DFT results

rev-vdW-DF2 run on reaction Ir(C2H4)2(Cp)* → Ir(C2H4)2* + (Cp)* on Ir(211) (remark: the saddle has no imaginary mode on a rigid slab; it probably has a faster way to split) finished: Ir–C distance in the transition state, breaking bond = 2.44 Å, q_Bader(ads) at the TS = -0.32 e, zero-point vibrational energy correction to the forward reaction barrier = -0.02 eV